DFT results

Crystal & Symmetry & System & Theory & Remark & Result \\
\hline
Pt3 Se10 Sn1 Zr1 & #156 & neutral platinum vacancy (site 2 of 3), 45-atom simulation cell & GFN1-xTB (tight binding) & doubtful: it relaxed to a cell whose proportions differ from the given one's by over 8% & density of states within about 0.4 eV of the Fermi energy 0.557 states/eV per atom \\
Fr4OCl2 & - & (100) film, about 14 Å thick (on the ordered crystal's own axes), with Rb for the outermost Fr & optPBE-vdW & - & IP 2.38 eV \\
As2 Au1 Cs5 & #166 & - & r2SCAN+SOC & - & CBM effective mass 0.48 mₑ \\
Cr1 Ir2 Zn1(1 1 0) slab & #123 & 9.6-Å-thick slab & DFT-HSE06 & - & workfunction 5.00 eV \\
Hf2Au2In & P42/mnm & (101) surface, 10.2 Å film & DFT-HSE06 & - & density of states within about 0.2 eV of the Fermi energy 0.431 states/eV per atom \\
Ba1 Cd2 Rb2 Se4 & #12 & - & TPSSh & - & computed band gap 2.15 eV \\
As3 Rh4 Sb1 Zr4 & #215 & - & PET-MAD-S 1.6 (machine-learned potential) & - & isotropic aggregate VS 2.656 km/s; Debye characteristic temperature from elastic data 330.3 K \\
Al3 Co1 Ta2 & #166 & - & BEEF-vdW & - & density of states within about 0.4 eV of the Fermi energy 0.797 states/eV per atom \\
Cu4 Ni1(1 0 1) slab & #139 & 7.4-Å-thick slab & DFT-HSE06 & - & density of states within about 0.2 eV of the Fermi energy 0.348 states/eV per atom \\
CsYCdBr6 & P312 & (11-20) surface, 7.2 Å film & SOGGA & doubtful: it includes the strain energy of another functional's geometry & surface energy γ 0.10 J m-2 \\
Mo1 S3 Se1 V1 & - & substitutional iodine on the sulfur site (site 2 of 3) in a sheet, 8.33% I doping & r2SCAN+SOC & doubtful & workfunction 5.98 eV \\
Ga1 In2 Sr4(10-11) slab & #166 & 4.8-Å-thick slab & PET-MAD-S 1.6 (machine-learned potential) & - & surface energy γ 0.62 J m-2 \\
Ba1 Pd2 Sn2 & #129 & - & DFT-r2SCAN & - & cell parameter a 4.781 Å; c-axis lattice parameter 10.72 Å; volumetric mass density 7.965 g/cm^3; mean nearest-neighbor separation 2.892 Å; minimum atomic pair distance r_min 2.698 Å \\
Hf2 Mo1 Si2 Ti1(1 0 0) slab & #11 & 13.8-Å-thick slab & HSE12s & - & density of states within about 0.2 eV of the Fermi energy 0.418 states/eV per atom \\
Y4SnSbSeS & P2/m & - & DFT-r2SCAN & - & density of states within about 0.4 eV of the Fermi energy 0.278 states/eV per atom; VRH shear modulus G 43.05 GPa; Young's modulus (Voigt–Reuss–Hill average) 106.8 GPa; ΔE_mix vs. P2/m Y4SnSbSe2 and P2/m Y4SnSbS2 1.316 meV/atom; Poisson's ratio (Voigt–Reuss–Hill average) 0.240; aggregate compressional wave velocity VP 4.759 km/s \\
Au1 In1 N2 Ti4 & #187 & - & vdW-DF-cx & - & density of states within about 0.4 eV of the Fermi energy 0.551 states/eV per atom \\